[r²SCAN+rVV10] Ag2CdSSe3Sn (No. 8): formation energy = -0.39 eV/atom